First-principles data

We ran B3LYP-D4/C-PCM with no outer waters on aqueous [CrF2(OH)2(H2O)2]⁻ (octahedral, quartet) and found that its max. harmonic vib. freq. is 3822 1/cm. We ran B3LYP-D4/C-PCM with no outer waters on the neutral complex [Si(C<sub>2</sub>O<sub>4</sub>)<sub>2</sub>(H<sub>2</sub>O)<sub>2</sub>] in water (octahedral, singlet, ligand bound by 4 carboxyl O; ligand, in any protonation state: oxalate) and found that its max. harmonic vib. freq. is 3754 1/cm. When [Ru(NH<sub>3</sub>)<sub>3</sub>(H<sub>2</sub>O)<sub>3</sub>]²⁺(aq) (oct., spin mult. 1) is calculated with B3LYP-D4/C-PCM with no outer waters, the max. harmonic vib. freq. is 3816 1/cm. We ran B3LYP-D4/C-PCM with no outer waters on [HfF<sub>6</sub>]2- in aqueous media (oct., spin mult. 1) and found that its max. harmonic vib. freq. is 547 1/cm. We ran B3LYP-D4/C-PCM with no outer waters on the neutral complex [Ni(H<sub>2</sub>P<sub>2</sub>O<sub>7</sub>)(H<sub>2</sub>O)<sub>5</sub>] in water (octahedral, triplet, ligand bound by 1 phosphoryl O, protonated at phosphoryl O ×2; ligand, in any protonation state: pyrophosphate) and found that its max. harmonic vib. freq. is 3823 1/cm. We ran B3LYP-D4/C-PCM with no outer waters on [AsO<sub>2</sub>(H<sub>3</sub>SiO<sub>4</sub>)(OH)]- (solvent: water) (tetrahedral, singlet, ligand bound by 1 O, protonated at O ×3; ligand, in any protonation state: silicate) and found that its max. harmonic vib. freq. is 3809 1/cm. When [Zn(C<sub>2</sub>H<sub>3</sub>N)(H<sub>2</sub>O)<sub>5</sub>]²⁺(aq) (octahedral, singlet, ligand bound by 1 N; ligand, in any protonation state: acetonitrile) is calculated with B3LYP-D4/C-PCM with no outer waters, the max. harmonic vib. freq. is 3825 1/cm. We ran B3LYP-D4/C-PCM with no outer waters on aqueous [Fe(C2H7O7P2)(OH)(H2O)4]⁺ (octahedral, sextet, ligand bound by 1 phosphoryl O, protonated at alcohol O and phosphoryl O ×3; ligand, in any protonation state: 1-hydroxyethane-1,1-diphosphonate) and found that its max. harmonic vib. freq. is 3815 1/cm. When [TiF(H<sub>2</sub>O)<sub>5</sub>]³⁺ dissolved in water (oct., spin mult. 1) is calculated with B3LYP-D4/C-PCM with no outer waters, the max. harmonic vib. freq. is 3776 1/cm. When [Ni(C<sub>2</sub>H<sub>6</sub>O<sub>2</sub>)(H<sub>2</sub>O)<sub>4</sub>]²⁺(aq) (octahedral, triplet, ligand bound by 2 alcohol OH, protonated at coordinated alcohol O ×2; ligand, in any protonation state: ethylene glycol) is calculated with B3LYP-D4/C-PCM with no outer waters, the max. harmonic vib. freq. is 3820 1/cm. When the neutral complex [Pt(OH)<sub>4</sub>(H<sub>2</sub>O)<sub>2</sub>] in water (oct., spin mult. 1) is calculated with B3LYP-D4/C-PCM with no outer waters, the max. harmonic vib. freq. is 3777 1/cm. We ran B3LYP-D4/C-PCM with no outer waters on aqueous C2H6NO2⁺ (singlet, protonated at O on N, amide N and carbonyl O; ligand, in any protonation state: acetohydroxamate) and found that its max. harmonic vib. freq. is 3666 1/cm. When [SiF(OH)<sub>4</sub>]- (solvent: water) (trigonal bipyramid, spin singlet) is calculated with B3LYP-D4/C-PCM with no outer waters, the max. harmonic vib. freq. is 3833 1/cm. We ran B3LYP-D4/C-PCM with no outer waters on the neutral complex [Cu(C<sub>4</sub>H<sub>4</sub>NO<sub>2</sub>)(H<sub>2</sub>O)] in water (linear, singlet, ligand bound by 1 amide N; ligand, in any protonation state: succinimidate) and found that its max. harmonic vib. freq. is 3800 1/cm. We ran B3LYP-D4/C-PCM with no outer waters on [Ni(C<sub>3</sub>H<sub>4</sub>N<sub>2</sub>)<sub>2</sub>(H<sub>2</sub>O)<sub>4</sub>]²⁺(aq) (octahedral, triplet, ligand bound by 2 ring N, protonated at ring N ×2; ligand, in any protonation state: imidazole) and found that its max. harmonic vib. freq. is 3831 1/cm. When [Cu(C<sub>2</sub>H<sub>3</sub>O<sub>2</sub>)(H<sub>2</sub>O)<sub>5</sub>]⁺ in aqueous solution (octahedral, doublet, ligand bound by 1 carboxyl O; ligand, in any protonation state: acetate) is calculated with B3LYP-D4/C-PCM with no outer waters, the max. harmonic vib. freq. is 3842 1/cm.